## tetragonal polymorph of HfO2 (P42/nmc) with titanium replacing 6.25% of the host cations, -2% biaxial strain relative to the polar phase's (111) plane, lowest-energy orientation for this phase, one Hf30Ti2O64 SQS cell
r2SCAN+rVV10 results
remark: the tetragonal cell is distorted, and is tetragonal only on average
mean Bader net atomic charge on titanium: 2.34 e
mean Bader net atomic charge on hafnium: 2.73 e
mean Bader net atomic charge on oxygen: -1.35 e

## Ti-doped polar orthorhombic ZrO2 (Pca2₁) with Ti on 12.5% of cation sites, (111) thin film under -2% biaxial strain, one quasirandom Zr28Ti4O64 supercell
r2SCAN+rVV10 results
mean Bader net atomic charge on titanium: 2.35 e
mean Bader net atomic charge on zirconium: 2.68 e
mean Bader net atomic charge on oxygen: -1.32 e

## Ti-doped monoclinic ZrO2 (P21/c) with 6.25% of cation sites substituted, +2% biaxial strain relative to the polar phase's (001) plane, lowest-energy orientation for this phase, one Zr30Ti2O64 SQS cell
r2SCAN+rVV10 results
mean Bader net atomic charge on titanium: 2.35 e
mean Bader net atomic charge on zirconium: 2.68 e
mean Bader net atomic charge on oxygen: -1.33 e

## Ti-doped orthorhombic Pbcn Hf0.5Zr0.5O2 with 6.25% of cation sites doped, -1% biaxial strain relative to the polar phase's (001) plane, lowest-energy orientation for this phase, one Hf15Zr15Ti2O64 SQS cell
r2SCAN+rVV10 results
mean Bader net atomic charge on titanium: 2.38 e
mean Bader net atomic charge on hafnium: 2.74 e
mean Bader net atomic charge on zirconium: 2.71 e
mean Bader net atomic charge on oxygen: -1.35 e

## titanium monoaluminide (#123)
r²SCAN results
remark: run without spin, though r2SCAN would give the crystal moments
⟨q_Bader⟩ (Ti): 0.76 e
⟨q_Bader⟩ (Al): -0.76 e

## polar orthorhombic (Pca21) HfO2 with Ti on 3.12% of the cation sites, stress-free, one quasi-random Hf31TiO64 cell
r2SCAN+rVV10 results
mean Bader net atomic charge on titanium: 2.36 e
mean Bader net atomic charge on hafnium: 2.73 e
mean Bader net atomic charge on oxygen: -1.36 e

## tetragonal polymorph of HfO2 (P42/nmc) with titanium replacing 18.8% of the host cations, σ = 0, single SQS configuration, Hf26Ti6O64
r2SCAN+rVV10 results
remark: the tetragonal cell is distorted, and is tetragonal only on average
mean Bader net atomic charge on titanium: 2.35 e
mean Bader net atomic charge on hafnium: 2.73 e
mean Bader net atomic charge on oxygen: -1.33 e

## Ti-doped monoclinic ZrO2 (P21/c) with 6.25% of cation sites substituted, σ = 0, single SQS configuration, Zr30Ti2O64
r2SCAN+rVV10 results
mean Bader net atomic charge on titanium: 2.35 e
mean Bader net atomic charge on zirconium: 2.68 e
mean Bader net atomic charge on oxygen: -1.33 e

## polar orthorhombic (Pca21) HfO2 with Ti on 12.5% of the cation sites, stress-free, one quasi-random Hf28Ti4O64 cell
r2SCAN+rVV10 results
mean Bader net atomic charge on titanium: 2.36 e
mean Bader net atomic charge on hafnium: 2.73 e
mean Bader net atomic charge on oxygen: -1.34 e

## Ti-doped monoclinic HfO2 (P21/c) with 9.38% of cation sites substituted, σ = 0, single SQS configuration, Hf29Ti3O64
r2SCAN+rVV10 results
mean Bader net atomic charge on titanium: 2.35 e
mean Bader net atomic charge on hafnium: 2.72 e
mean Bader net atomic charge on oxygen: -1.34 e

## Ti-doped orthorhombic Pbcn HfO2 with 6.25% of cation sites doped, σ = 0, single SQS configuration, Hf30Ti2O64
r2SCAN+rVV10 results
mean Bader net atomic charge on titanium: 2.38 e
mean Bader net atomic charge on hafnium: 2.74 e
mean Bader net atomic charge on oxygen: -1.36 e

## Ti-doped polar orthorhombic ZrO2 (Pca2₁) with Ti on 3.12% of cation sites, σ = 0, single SQS configuration, Zr31TiO64
r2SCAN+rVV10 results
mean Bader net atomic charge on titanium: 2.35 e
mean Bader net atomic charge on zirconium: 2.69 e
mean Bader net atomic charge on oxygen: -1.34 e